First-principles data

trigonal CdHg4MgTe6 in P3m1, +1.5% equibiaxial strain in (0001), other strain components zero / MN15 / theoretical band gap: 1.09 eV